Computed values

compound, space group, system, method, remark, result
GaN(10-10) (clean surface), -, "Cl atom (bonded to Al, and to Ga of the surface) of intact adsorbed AlMe2Cl, coverage 1.01 per nm²", HSE06 ΔSCF on r²SCAN+rVV10 geometries, "its lab check passed, but had no case like this; at best metastable, as a reacted form is lower", "core-level Cl 2p3/2 binding energy (from the vacuum level of the adsorbate-free surface, calibrated to one measured line) 204.34 eV"
"SiCl4(ads) → SiCl3(ads) + Cl(ads) on TiSi2(111) (C54 phase, Si termination, I precoverage 5.9 nm⁻²)", -, 1.36 nm² cell, r²SCAN+rVV10//rev-vdW-DF2, "the same calculation in rev-vdW-DF2 missed its lab check on clean surfaces' barriers; the layer has a lower arrangement that the search missed; the barrier may be too high, as the path starts above the reactants' lowest state; the layer rearranges into a higher form than its reference, and a lower one may exist; DFT didn't follow the whole path", "activation barrier from the adsorbed reactant 2.13 eV; energy of the transition state relative to the gas-phase reactant 1.77 eV; energy of the transition state less that on the clean surface, both relative to the gas 1.41 eV"
neutral aqueous hydrolysis of Ti(OH)3–OTi(OH)3 (a cluster mimicking TiO2) at the Ti–O bond, -, "6 further explicit waters, in pure water, hydrolysis", PBE0-D3(BJ)/SMD//B3LYP-D4, "this method missed its lab check; the change with temperature is unreliable; the metal has fewer neighbors than in many solids, so may react far more easily than its film; the metal may hold too few waters; ωB97M-V's barriers on metals are below measured ones; forms with a further bridge, which can be much lower, were left out", "log10 of the Eyring rate per bond in s⁻¹ (80 °C, in pure water) 4.7; log10 of the Eyring rate per bond in s⁻¹ (160 °C, in pure water) 3.9"
Co2Si, "Pnma, no. 62", "silicon atoms randomly occupying cobalt lattice sites, 6.2 per 100 lattice sites, or 9% of the Co sites, begun with parallel moments, atoms at rest, averaged over directions", PBEsol + Kubo-Greenwood, "may be somewhat high, as the method gives the perfect crystal a resistivity too; the host has few or slow carriers, so it may be off severalfold; any ferromagnetism of this host is weak, and may not be real", residual resistivity of one spin channel alone (spin parallel to the starting moments) 320 μΩ cm; residual resistivity of one spin channel alone (spin antiparallel to the starting moments) 450 μΩ cm
amorphous indium gallium zinc oxide with an atomic ratio of In:Ga:Zn = 2:1:1, -, "O atom (neighbours In at 2.12 Å (which has 5 O), In at 2.19 Å (6 O), In at 2.20 Å (6 O), In at 2.24 Å (6 O)), defect-free, quenched sample 8, 1 eV broadening, energy scale calibrated to ZnO's measured peak", r²SCAN with a full core hole, such values missed their lab check; a learned potential made the glass, onset of the O K-edge absorption (where the cross-section reaches 0.25 Mb) 531.99 eV; centroid of the O K-edge absorption (over 528 to 548 eV) 538.10 eV; peak energy of the O K-edge absorption (1st of 2 peaks) 533.5 eV; peak energy of the O K-edge absorption (2nd of 2 peaks) 537.5 eV
"indium gallium oxide (amorphous, 1 In per 5 Ga)", -, "O atom (neighbours Ga at 1.93 Å (which has 4 O), Ga at 1.99 Å (4 O), In at 2.19 Å (5 O), In at 2.36 Å (6 O); 2.33 Å from the defect) at an O vacancy holding one H (charge +1; as H on metal; the missing O was bonded to 1 In and 2 Ga; nearest metals Ga at 1.9 Å, Ga at 2.1 Å, In at 2.2 Å, Ga at 3.6 Å and Ga at 3.6 Å)", HSE06 ΔSCF on r²SCAN geometries, "not checked against measurements; a learned potential made the glass; without the cell's charged background, about 0.2 eV higher per unit of positive charge", core-level O 1s binding-energy shift (relative to its element's mean in the defect-free film) 0.91 eV
gas-phase dissociative ionization e⁻ + NbCl5(PMe3) → NbCl5 + PMe3⁺ + 2 e⁻, -, -, r²SCAN-D4//ωB97X-D3(BJ), not checked against measurements, thermochemical threshold energy at 0 K 8.78 eV
"hydroxylated hexagonal La2O3(0001), with 10.0 OH per nm²", -, "etch step HF(g) → F (on 1 La) + H (on 1 OH), with the surface's La-O parted (HF splitting its H-F bond, starting over La and O), 1.20 nm² cell", RPBE//r²SCAN+rVV10, "not checked against measurements; other bonds change too; the surface has many forms, and lower ones may exist; the surface is metastable, as it has a lower form", "energy of the same dissociation (from the separated reactants to its lowest product found, which may be bonded otherwise than in the equation) -1.27 eV"
amorphous indium gallium zinc oxide with an atomic ratio of In:Ga:Zn = 1:3:2, -, "Ga atom (bonded to 4 O; 3.77 Å from the defect) at an O vacancy (charge 0; the missing O was bonded to 2 Ga and 1 Zn; nearest metals Ga at 1.5 Å, Ga at 1.6 Å, Zn at 1.9 Å, Ga at 3.5 Å and Zn at 3.5 Å)", LAK on r²SCAN geometries, such values missed their lab check; a learned potential made the glass, quadrupole coupling C_Q of ⁷¹Ga -11.4 MHz
alpha-quartz GeO2, "P3121, no. 152", "interstitial sulfur atom (S(i)), in the lowest form on its migration path", DFT-HSE06, a rival form or path lies close; not checked against measurements, "relaxation volume (charge +2, Fermi level at the valence band top) 16.0 Å³; relaxation volume (charge +2, Fermi level at the conduction band bottom) 34.0 Å³"
β-Si3N4 (0001) surface holding 6.0 F atoms and 6.0 NH species per nm², -, "surface Si atom (bonded to 3 N, and to C of the adsorbate; 1.2 Å below the adsorbate-free surface's top heavy atom) beside reacted HfCp2Me2 (split into C11H13FHf (with F from the slab, with no bond to the surface) and CH3 (on Si)), coverage 0.67 per nm²", r²SCAN ΔSCF on r²SCAN+rVV10 geometries, "its lab check passed, but had no case like this; other products may be lower", "core-level Si 2p3/2 binding energy (from the vacuum level of the adsorbate-free surface, calibrated to one measured line) 106.46 eV; core-level Si 2p3/2 binding-energy shift (relative to the substrate's own line) -0.33 eV; initial-state part of the Si 2p3/2 shift (relative to the substrate's own line) -0.50 eV; final-state (screening) part of the Si 2p3/2 shift (relative to the substrate's own line) 0.17 eV"
"indium zinc oxide (amorphous, 5 In per 1 Zn)", -, "In atom (bonded to 6 O and 1 H; to 6 O without the defect; 2.14 Å from the defect) at interstitial H (charge -1; as H on metal; nearest metals In at 1.8 Å, In at 1.9 Å, In at 2.1 Å, Zn at 3.1 Å and In at 3.4 Å)", HSE06 on r²SCAN geometries, "such values missed their lab check, which had only other elements; a learned potential made the glass; the structure isn't a minimum in HSE06; usually not the lowest form at this charge", quadrupole coupling C_Q of ¹¹⁵In 178 MHz
(101)-oriented alpha-cristobalite SiO2 with 4.9 Q3 Si-OH surface sites per nm², -, "band of the symmetric C-H stretch of CH3 bonded to Hf (one mode per cell) at the reacting site after the step O-H* + HfCp2Me2 → O-Hf(C5H5)2Me* + CH4, 1.6 nm² cell", rev-vdW-DF2, not checked against measurements; the product may have lower forms, "infrared intensity (per cell, field normal to the surface) 3.7 km/mol"
clean gold (111) surface, -, "ordered monolayer of the thiol C11H22S (R-SH → RS* + ½ H2, R = undec-10-enyl), 5.49 molecules per nm², 2 per cell", rev-vdW-DF2, this kind of calculation missed its lab check; without the metal adatoms that real thiolates bind; such tilts were far too large; without the herringbone reconstruction, mean tilt of the tails from the surface normal 26 degrees
ZnS, "F-43m, no. 216", "in tension along [111], other stresses relaxed", RPBE, the same calculation in r2SCAN missed its lab check, ideal tensile strength (first peak of the true stress) 8.62 GPa
AlN(10-10) with NH2 and H coadsorbed one per site on all first-layer Al and N atoms respectively, -, "band of the rock of NH2 bonded to Al (mixed with the Al-N stretch of NH2 bonded to Al; 2 modes per cell) at the reacting site after the step N-H* + MoO2Cl2 → N-MoO2Cl* + HCl, 0.9 nm² cell", DFT-PBEsol, the product may have lower forms, harmonic wavenumber (intensity-weighted mean) 760 cm-1
Al/Ru-terminated RuAl(110) with adsorbed RuCl2(CO)3, -, -, rev-vdW-DF2, this method missed its lab check on binding energies, harmonic free energy of adsorption at 10 Pa (200 °C) -3.40 eV; harmonic free energy of adsorption at 10 Pa (300 °C) -3.08 eV; harmonic free energy of adsorption at 10 Pa (400 °C) -2.77 eV
amorphous In-Ga oxide (In:Ga = 1:1), -, "O atom (of a hydroxyl; neighbours Ga at 1.92 Å (which has 4 O), In at 2.14 Å (5 O); H at 1.007 Å; 1.01 Å from the defect) at interstitial H (charge -1; as a hydroxyl; nearest metals Ga at 2.3 Å, Ga at 2.5 Å, In at 2.5 Å, In at 3.2 Å and In at 3.2 Å)", DFT-r2SCAN, "such values missed their lab check; a learned potential made the glass; metals trap two of the electrons, and in HSE06 such forms are almost never as stable as charge +1; includes a lasting rearrangement of the glass", quadrupole coupling C_Q of ¹⁷O 5.44 MHz; field-gradient asymmetry η 0.73
the gas-phase protolysis Si(OCH3)4 + HCOOH → Si(OCH3)3(OCHO) + CH3OH, -, -, transition-state theory with Eckart tunneling on r²SCAN-D4//ωB97X-D3(BJ), the same calculation in ωB97M-V missed its lab check on rates, "log10 of the rate constant in cm³ molecule⁻¹ s⁻¹ (100 °C, high-pressure limit) -20.6; log10 of the rate constant in cm³ molecule⁻¹ s⁻¹ (200 °C, high-pressure limit) -19.6; log10 of the rate constant in cm³ molecule⁻¹ s⁻¹ (300 °C, high-pressure limit) -18.9; log10 of the rate constant in cm³ molecule⁻¹ s⁻¹ (400 °C, high-pressure limit) -18.3"
W on Ga's site with added H near the interface of amorphous Al2O3 on β-Ga2O3(-201), -, 7.0 Å into the β-Ga2O3 from interface 1, DFT-HSE06, one site in one model; the passivant doesn't stay bonded at the defect; not checked against measurements, passivation reaction energy (negative if exothermic) exchanging atoms with H2 molecules (Fermi level at mid-gap of β-Ga2O3) -0.14 eV
a-InGaZnO4 obtained at a quenching rate of 3 K ps⁻¹, -, "Zn atom (bonded to 4 O; 3.89 Å from the defect) at interstitial H (charge +1; as a hydroxyl; nearest metals Ga at 2.5 Å, In at 2.7 Å, Ga at 2.9 Å, In at 3.1 Å and Zn at 3.1 Å)", LAK on r²SCAN geometries, such values missed their lab check; a learned potential made the glass, quadrupole coupling C_Q of ⁶⁷Zn 13.7 MHz
Cr interstitial in a-InGaZnO4, -, mean over cells' lowest sites, PBEsol on r²SCAN geometries, not checked against measurements; a learned potential made the glass; an electronic state is unsure, transition level above valence band (+4/+3) 0.56 eV
"SiH2I2* → SiHI2* + H* on I-precovered, Si-terminated Mo3Si(110) (5.9 I/nm²)", -, 1.35 nm² cell, rev-vdW-DF2, "not checked against measurements; the layer rearranges into a higher form than its reference, and a lower one may exist", reaction energy (each species adsorbed separately) 0.57 eV
HF-mediated Ga–N bond scission in the GaN model cluster Ga(NH2)2(NH3)-NHGa(NH2)2(NH3) in water, -, "3 further explicit waters, etchant at 1 mol/L, a path on which the metal first binds the new group", PBE0-D3(BJ)/SMD//B3LYP-D4, "this method missed its lab check; the change with temperature is unreliable; the metal has fewer neighbors than in many solids, so may react far more easily than its film; the metal may hold too few waters; ωB97M-V's barriers on metals are below measured ones; forms with a further bridge, which can be much lower, were left out", "log10 of the Eyring rate per bond in s⁻¹ (80 °C, 1 mol/L of etchant) 2.5"
reaction HCOOH* → HCO* + OH* on Ru(10-15) precovered with 1.2 chd per nm², -, "1.69 nm² cell, chd: 1,3-cyclohexadiene", rev-vdW-DF2, not checked against measurements, reaction energy (each species adsorbed separately) -0.83 eV
isolated Pt adatom on NH-terminated TiN(111) (1 ML NH on the sites of the next N layer), -, -, transition-state theory on r²SCAN+rVV10, "this method missed its lab check on barriers; a lower site may have been missed; the adatom is metastable, as it's lower once it enters or rearranges the surface; it has partly or wholly broken a bond of the surface; an idealized termination; the prefactor is assumed, and may be tenfold off", rate per path of hopping in the easiest direction (25 °C) 3.5e+10 s⁻¹; rate per path of hopping in the easiest direction (100 °C) 1.2e+11 s⁻¹
HfZrO4, "Pc, no. 7", "lanthanum–tungsten defect pair (La(Zr)–W(Hf)), polar orthorhombic phase, Hf and Zr in alternate (001) planes, charge -2, spin 3/2, about C1 symmetry, nucleus: O with 1 Hf at 2.03 Å and 2 Zr at 2.04 to 2.15 Å, 2.85 Å from the atom with the most spin", DD-PBE0 on HSE06 geometries, -, isotropic ¹⁷O hyperfine coupling a -10.0 MHz; axial ¹⁷O hyperfine coupling b (A∥ = a + 2b) -0.99 MHz; net spin on the atom (in its Voronoi cell) 0.041 electrons
amorphous In-Zn oxide (In:Zn = 2:1), -, "O atom (bonded to 3 In and 1 Zn; 2.92 Å from the defect) at interstitial H (charge +1; as a hydroxyl; nearest metals Zn at 2.4 Å, In at 2.5 Å, In at 2.6 Å, In at 2.7 Å and Zn at 2.8 Å)", HSE06 on r²SCAN geometries, such values missed their lab check; a learned potential made the glass, quadrupole coupling C_Q of ¹⁷O 1.41 MHz
2H-MoS2 (P63/mmc) with F on 1% of the S sites (3.7×10²⁰ cm⁻³), -, "bulk layered crystal, periodic array of neutral dopants, at the undoped r2SCAN+rVV10 lattice, site symmetry m, no spin-orbit coupling", LAK on r²SCAN+rVV10 geometries, "not checked against measurements; another form is close in energy, and other methods may prefer it; other states lie between the host-like edges", theoretical change in the band gap on doping (between the host-like band edges) -0.004 eV
gas-phase dissociation Ga(OH)(Me-amd)2⁻ (rearranged) → Ga(OH)(Me-amd) + Me-amd⁻, -, "Me-amd: N,N'-dimethylacetamidinato", ωB97M-V//ωB97X-D3(BJ), not checked against measurements; the ion is at best metastable; a dipole-bound anion wouldn't show in this basis, dissociation energy at 0 K 1.93 eV
amorphous indium gallium zinc oxide with an atomic ratio of In:Ga:Zn = 3:1:2, -, "O atom (bonded to 2 In and 2 Zn; to 2 In and 1 Zn without the defect; 3.80 Å from the defect) at an O vacancy (charge 0; the missing O was bonded to 2 In, 1 Ga and 1 Zn; nearest metals In at 1.7 Å, Ga at 1.8 Å, In at 2.7 Å, Zn at 2.7 Å and Ga at 3.6 Å)", LAK on r²SCAN geometries, such values missed their lab check; a learned potential made the glass, quadrupole coupling C_Q of ¹⁷O -3.07 MHz
hydroxyl-covered MgO(111) bearing 13.1 bridge-bonded OH per nm², -, "C atom (in C5H5MgO3; bonded to H and 2 C; C-C 1.36 to 1.50 Å) of the adsorbed product of the step O-Mg(C5H5)* + O3 → O-Mg(C5H5O3)* (earlier: MgCp2 binds at O-H and loses Cp as CpH), coverage 1.09 per nm²", r²SCAN+rVV10, the product may have lower forms, bond length C-H 1.08 Å; height above the adsorbate-free surface's top heavy atom 3.1 Å